Calculated properties

Within LAK with a full core hole on r2SCAN geometries, an O atom (neighbours Ga at 2.01 Å (which has 4 O), Zn at 2.05 Å (4 O), Zn at 2.06 Å (4 O), In at 2.23 Å (6 O); 2.28 Å from the defect) at an O vacancy (charge +2; the missing O was bonded to 2 Ga and 2 Zn; nearest metals Ga at 1.7 Å, Zn at 2.1 Å, Ga at 2.5 Å, Zn at 2.7 Å and Ga at 3.1 Å) in reduced-density amorphous InGaZnO4 (ρ = 4.75 g cm⁻³) (1 eV broadening, energy scale calibrated to ZnO's measured peak) (remark: not checked against measurements; a learned potential made the glass; includes a lasting rearrangement of the glass) is found to have a maximum cross-section σ_max of the 1st of 3 O K-edge absorption peaks of 1.13 Mb, an O K-edge XAS peak cross-section (peak 2 of 3) of 0.91 Mb and a σ_abs at the 3rd of 3 O K-edge peaks of 0.40 Mb. Within LAK with a full core hole on r2SCAN geometries, an O atom (neighbours Ga at 1.85 Å (which has 4 O), Ga at 1.90 Å (5 O), In at 2.10 Å (6 O); 2.37 Å from the defect) at an O vacancy (charge +2; the missing O was bonded to 1 In and 2 Ga; nearest metals In at 2.3 Å, Ga at 2.5 Å, Ga at 2.9 Å, Ga at 3.1 Å and Ga at 3.3 Å) in amorphous In-Ga oxide (In:Ga = 1:5) (1 eV broadening, energy scale calibrated to ZnO's measured peak) (remark: not checked against measurements; a learned potential made the glass; includes a lasting rearrangement of the glass) is found to have a maximum cross-section σ_max of the 1st of 5 O K-edge absorption peaks of 0.81 Mb, an O K-edge XAS peak cross-section (peak 2 of 5) of 0.79 Mb, a σ_abs at the 3rd of 5 O K-edge peaks of 0.81 Mb, an oxygen K-edge X-ray absorption cross section at peak 4 of 5 of 0.63 Mb and an oxygen K-edge X-ray absorption cross section at peak 5 of 5 of 0.56 Mb. Within r2SCAN with half a core hole, an O atom (neighbours Ga at 1.80 Å (which has 4 O), Zn at 2.02 Å (4 O), Zn at 2.02 Å (5 O)) in a-Ga-Zn-O (cation ratio Ga:Zn = 1:2) (defect-free, quenched sample 2, 1 eV broadening, energy scale calibrated to ZnO's measured peak) (remark: not checked against measurements; a learned potential made the glass) is found to have a maximum cross-section σ_max of the 1st of 3 O K-edge absorption peaks of 1.26 Mb, an O K-edge XAS peak cross-section (peak 2 of 3) of 1.29 Mb and a σ_abs at the 3rd of 3 O K-edge peaks of 0.53 Mb.